r²SCAN+rVV10 gives P₄O₆(120) surface in No. 11 a specific surface energy of 0.16 J m-2.